We ran r²SCAN on Re3Tc5OsGe (Amm2) and found that its theoretical density is 15.20 g/cm3, its energy above the lowest-energy combination of other phases is 35 meV per atom, its cohesion energy is 6.63 eV per atom and its total density of states (TDOS) at EF is 0.71 per eV per atom.

We ran r²SCAN+rVV10 on monoclinic As2LaTi (P2/m) and found that its theoretical density is 6.11 g/cm3, its energy above the lowest-energy combination of other phases is 120 meV per atom, its cohesion energy is 5.16 eV per atom and its total density of states (TDOS) at EF is 0.42 per eV per atom.

When monoclinic Ga2Ge3RuTi3 (P2_1) is calculated with r²SCAN, the theoretical density is 6.65 g/cm3, the energy above the lowest-energy combination of other phases is 196 meV per atom, the cohesion energy is 4.58 eV per atom and the total density of states (TDOS) at EF is 0.59 per eV per atom.

When orthorhombic FeSiTa (Ama2) is calculated with r²SCAN, the theoretical density is 11.25 g/cm3, the energy above the lowest-energy combination of other phases is 16 meV per atom, the cohesion energy is 6.27 eV per atom and the total density of states (TDOS) at EF is 0.40 per eV per atom.